Simulation summary

Crystal & Case & Method & Remark & Density of states N(E) averaged over approximately EF ± 0.4 eV [states/eV per atom] \\
\hline
As3Se4 & Sb substituting for As (site 1 of 2) in a sheet, 1 in 12 & r2SCAN meta-GGA & doubtful & 0.364 \\